Simulation summary

| Formula | Theory | Remark | Result |
|---|---|---|---|
| Pd_Ru defect 4.6 Å below the Ru(10-10) surface | r²SCAN+rVV10 on rescaled rev-vdW-DF2 geometries | the same calculation in rev-vdW-DF2 missed its lab check on pure metals | substitution energy E_sub (Pd on the Ru site, elemental solid reference states) 0.49 eV |
| one fluorine atom replacing a host atom 1.7 Å beneath the (100) face of ferromagnetic nickel | RPBE on rescaled rev-vdW-DF2 geometries | the same calculation in rev-vdW-DF2 missed its lab check on pure metals; metastable, as the impurity lies over 1 eV lower away from the site | substitution energy with F referenced to HF(g) − ½ H2(g) and Ni to ferromagnetic bulk Ni 3.28 eV; segregation energy relative to the equivalent site 5.2 Å below the surface (negative if this site is favored) 0.06 eV |